According to PBE, Sn2Si3CGe4 [R3m] (-1.5% biaxial strain in the (0001) plane) has an a-axis lattice constant of 3.905 Å, a unit cell dimension c of 49.45 Å, a mass per unit volume of 4.760 g/cm³, a mean distance to the closest neighbouring atom of 2.355 Å, a shortest C–neighbor distance in the first coordination shell of 2.205 Å and a maximum first-shell bond length around carbon of 2.346 Å.

At the PBE+U level, hexagonal Gd2Cu9Fe3Sb7 [#174] shows an a-axis lattice constant of 10.21 Å and a unit cell dimension c of 4.210 Å.

At the PBE level, trigonal YScInN3 [#156] (ε_biax = +3% in the (0001) plane) shows an a-axis lattice constant of 3.456 Å, a unit cell dimension c of 7.917 Å, a mass per unit volume of 5.894 g/cm³, a mean distance to the closest neighbouring atom of 2.365 Å, a shortest In–neighbor distance in the first coordination shell of 2.386 Å and a maximum first-shell bond length around indium of 2.431 Å.

At the PBE level, tetragonal Ga2MoO6 [#136] shows an a-axis lattice constant of 4.643 Å, a unit cell dimension c of 8.942 Å, a mass per unit volume of 5.710 g/cm³ and a mean distance to the closest neighbouring atom of 1.937 Å.

At the PBEsol level, tetragonal PbSn4S5 [#139] (+2% uniaxial deformation along [110]) shows an a-axis lattice constant of 4.119 Å, a unit cell dimension c of 28.82 Å, a mass per unit volume of 5.723 g/cm³, a mean distance to the closest neighbouring atom of 2.837 Å, a shortest S–neighbor distance in the first coordination shell of 2.818 Å and a maximum first-shell bond length around sulfur of 2.950 Å. In the lab, unstrained PbSn4S5 (montesite) shows a density of 5.66 g/cm³ (natural, massive; species status uncertain).

At the rev-vdW-DF2 level, hexagonal TiMo2ReTe8 [#187] shows an a-axis lattice constant of 3.606 Å, a unit cell dimension c of 27.57 Å, a mass per unit volume of 7.740 g/cm³ and a mean distance to the closest neighbouring atom of 2.736 Å.

According to PBE, orthorhombic MgZnGe2O6 [#26] has an a-axis lattice constant of 7.397 Å, a b of 5.055 Å, a unit cell dimension c of 5.155 Å, a mass per unit volume of 5.702 g/cm³ and a mean distance to the closest neighbouring atom of 1.942 Å.

According to r²SCAN+D3(BJ), trigonal PtSeS [#156] (ε_biax = -1.5% in the (0001) plane) has an a-axis lattice constant of 3.580 Å, a unit cell dimension c of 16.11 Å, a mass per unit volume of 8.529 g/cm³, a mean distance to the closest neighbouring atom of 2.435 Å, a shortest S–neighbor distance in the first coordination shell of 2.393 Å and a maximum first-shell bond length around sulfur of 2.402 Å.

According to PBEsol, monoclinic Sc2BiFeO6 [#8] has an a-axis lattice constant of 8.367 Å, a b of 6.006 Å, a unit cell dimension c of 6.745 Å, a mass per unit volume of 4.416 g/cm³, a mean distance to the closest neighbouring atom of 1.938 Å and a cell angle beta (conventional cell) of 90.17 °.

According to PBEsol, CuAu-I ordered InGaAs2 has an a-axis lattice constant of 4.148 Å, a unit cell dimension c of 5.902 Å, a mass per unit volume of 5.469 g/cm³ and a mean distance to the closest neighbouring atom of 2.513 Å.

According to LDA, monoclinic Pt3PdGeSi3 [#6] (+2% uniaxial deformation along [100]) has an a-axis lattice constant of 5.682 Å, a b of 3.541 Å, a unit cell dimension c of 5.947 Å, a mass per unit volume of 11.78 g/cm³, a mean distance to the closest neighbouring atom of 2.430 Å and a shortest Pt–neighbor distance in the first coordination shell of 2.406 Å.

At the PBE+D3(BJ) level, hexagonal WMoP2I2 [#187] shows an a-axis lattice constant of 3.350 Å, a unit cell dimension c of 12.20 Å, a mass per unit volume of 8.346 g/cm³ and a mean distance to the closest neighbouring atom of 2.611 Å.

According to PBEsol, monoclinic MgCd2ZnO4 [#6] has an a-axis lattice constant of 5.275 Å, a b of 3.409 Å, a unit cell dimension c of 6.130 Å, a mass per unit volume of 5.702 g/cm³, a mean distance to the closest neighbouring atom of 2.023 Å and a cell angle beta (conventional cell) of 90.04 °.

At the r2SCAN level, 19H-carborundum (ε_biax = +1.5% in the (0001) plane) shows an a-axis lattice constant of 3.123 Å, a unit cell dimension c of 47.72 Å, a mass per unit volume of 3.138 g/cm³, a mean distance to the closest neighbouring atom of 1.893 Å, a shortest C–neighbor distance in the first coordination shell of 1.890 Å and a maximum first-shell bond length around carbon of 1.908 Å. Measurements on unstrained SiC (19H, P3m1) find a = 3.08, c = 47.85 Å. Measurements on unstrained SiC (6H, P63mc) find a density of 3.21 g/cm³.

At the PBEsol level, rhombohedral Bi2FeAlO6 [#146] (remark: not the ground state) shows an a-axis lattice constant of 5.474 Å, a unit cell dimension c of 13.56 Å, a mass per unit volume of 8.451 g/cm³, a mean distance to the closest neighbouring atom of 1.996 Å, a shortest Al–neighbor distance in the first coordination shell of 1.884 Å and a maximum first-shell bond length around aluminum of 1.973 Å.

According to PBEsol, tetragonal Mn3Co3Sn2 [#115] (ε_biax = -0.8% in the (001) plane) has an a-axis lattice constant of 3.695 Å, a unit cell dimension c of 7.763 Å, a mass per unit volume of 9.073 g/cm³, a mean distance to the closest neighbouring atom of 2.613 Å, a shortest Sn–neighbor distance in the first coordination shell of 2.613 Å and a maximum first-shell bond length around tin of 2.712 Å.